First-principles data

DFT-r2SCAN gives the copper–indium complex (Cu_i–In_Hf) in baddeleyite-type HfO2 (charge 0) (remark: such values missed their lab check) an initial-state O 1s core-level binding-energy shift relative to the perfect crystal (single atom 3.0 Å from the defect center, highest value among 3 inequivalent sites at that distance) of 0.53 eV, an initial-state O 1s BE shift vs. pristine bulk (one atom, 3.2 Å from defect center) of -0.08 eV, an initial-state O 1s BE shift vs. pristine bulk (one atom, 3.5 Å from defect center) of 0.05 eV, an initial-state O 1s BE shift vs. pristine bulk (one atom, 5.4 Å from defect center) of 0.14 eV and an initial-state O 1s BE shift vs. pristine bulk (one atom, 5.7 Å from defect center) of 0.12 eV.

DFT-r2SCAN gives the zinc–carbon complex (Zn_Ga–C_O) in β-Ga2O3 (C2/m, No. 12) (charge +3, on the O site with 3 Ga at 1.84 to 1.94 Å and the Ga site with 4 O at 1.84 to 1.87 Å) (remark: such values missed their lab check) an initial-state O 1s BE shift vs. pristine bulk (one atom, 1.7 Å from defect center) of 2.25 eV, an initial-state O 1s BE shift vs. pristine bulk (one atom, 1.8 Å from defect center) of 2.87 eV, an initial-state O 1s BE shift vs. pristine bulk (one atom, 2.5 Å from defect center) of 0.34 eV, an initial-state O 1s BE shift vs. pristine bulk (one atom, 2.9 Å from defect center) of 3.24 eV, an initial-state O 1s BE shift vs. pristine bulk (one atom, 3.0 Å from defect center) of 1.19 eV and an initial-state O 1s BE shift vs. pristine bulk (one atom, 3.3 Å from defect center) of 1.03 eV.

DFT-r2SCAN predicts that the titanium–aluminum complex (Ti_Hf–Al_Hf) in ordered Hf0.5Zr0.5O2 (Pc, No. 7) (polar orthorhombic phase, Hf and Zr in alternate (001) planes, charge -1) (remark: such values missed their lab check) has an initial-state chemical shift of the oxygen 1s binding energy, referenced to the perfect lattice, for the atom with the higher value of 2 distinct kinds lying 2.9 Å from the centre of the defect of 0.04 eV, an initial-state O 1s BE shift vs. pristine bulk (one atom, 3.2 Å from defect center) of -0.33 eV, an O 1s binding energy shift from the defect-free crystal in the initial-state approximation, for one atom 3.5 Å from the defect centre (lower value of 2 site types at this distance) of -0.61 eV, an initial-state chemical shift of the oxygen 1s binding energy, referenced to the perfect lattice, for the atom with the higher value of 2 distinct kinds lying 3.5 Å from the centre of the defect of -0.12 eV, an O 1s binding energy shift from the defect-free crystal in the initial-state approximation, for one atom 3.7 Å from the defect centre (lower value of 2 site types at this distance) of -0.34 eV and an initial-state chemical shift of the oxygen 1s binding energy, referenced to the perfect lattice, for the atom with the higher value of 2 distinct kinds lying 3.7 Å from the centre of the defect of 0.19 eV.

DFT-r2SCAN predicts that the vacancy–yttrium complex (Va_O–Y_Zr) in monoclinic ZrO2 (charge -1, on the O site with 3 Zr at 2.05 to 2.16 Å) (remark: such values missed their lab check) has an initial-state O 1s BE shift vs. pristine bulk (one atom, 3.3 Å from defect center) of -0.14 eV, an O 1s binding energy shift from the defect-free crystal in the initial-state approximation, for one atom 3.4 Å from the defect centre (lower value of 2 site types at this distance) of -0.26 eV, an initial-state chemical shift of the oxygen 1s binding energy, referenced to the perfect lattice, for the atom with the higher value of 2 distinct kinds lying 3.4 Å from the centre of the defect of -0.18 eV, an initial-state O 1s BE shift vs. pristine bulk (one atom, 3.5 Å from defect center) of -0.06 eV and an O 1s binding-energy shift from the defect-free crystal in the initial-state approximation (average of 2 atoms 3.6 Å from the defect center) of -0.11 eV.